Computed values

We ran MS2 on HInOSe [P21/m, #11] and found that its enthalpy of formation is -1.0 eV per atom.
We ran DFT (LDA) on La2NiSb [Pnma, #62] and found that its D(E) averaged from about 0.4 eV below to about 0.4 eV above EF is 0.815 states/eV per atom.
When As3B2In2Sb [Fmm2, #42] is calculated with DFT (r2SCAN), the calculated band-gap energy is 0.0 eV.
We ran DFT (r2SCAN) on AlN4Sc3 [R-3m, #166] and found that its energy relative to the P2/m ordering is -39.00 meV atom⁻¹.
We ran DFT (r2SCAN) on AsCa4Cs4PSb2 [Aem2, #39] and found that its direction-averaged hole mass mh (harmonic mean) is 2.723 m₀ and its energy relative to the I4mm ordering is -4.831 meV atom⁻¹.
When Al3GaOs2 [C2, #5] is calculated with WC, the enthalpy of formation is -0.4 eV per atom.
We ran DFT (PBEsol) on CdHgSTe [R3m, #160] (+2% (0001) biaxial strain, out-of-plane dimension fixed) and found that its lowest optical-branch frequency at the BZ center (negative for an imaginary mode) is 24.21 cm^-1.
When Tl6Zr [Fm-3m, #225] is calculated with DFT (r2SCAN), the B0 is 48 GPa.
We ran hybrid DFT (HSE06) on In2GaAlSe4 [I-4] (on the lattice of In2GaAlS4) and found that its calculated band-gap energy is 1.5 eV.
When Co2Pt7 [P-31m, #162] is calculated with DFT (PBEsol), the elastic constant C13 is 185.0 GPa, the elastic constant C33 is 431.4 GPa, the elastic constant C44 is 89.81 GPa, the highest spin moment of any atom is 2.056 μ_B, the Poisson's ratio νH in the Hill approximation is 0.331 and the longitudinal sound speed in the polycrystalline material is 4.600 km s⁻¹.
We ran HSE06+D3(BJ) on Mg4S2I3Br [Cm] and found that its average volume per atom is 25 A^3/atom.
We ran rSCAN on NO2PbV [P4/mmm, #123] (same cell size and shape as PbTaNO2) and found that its D(E) averaged from about 0.2 eV below to about 0.2 eV above EF is 0.289 states/eV per atom and its highest spin moment of any atom is 0.745 μ_B.